Simulation summary

| Formula | Space group | Method | Result |
|---|---|---|---|
| LiTlMnCl<sub>4</sub> | #11 | r2SCAN+U+rVV10 | E(VB) − E(VB−1) in the spin channel of the valence-band maximum 0.15 eV |
| ScPdP | #11 | DFT (r2SCAN) | V/N 15.8 A^3/atom |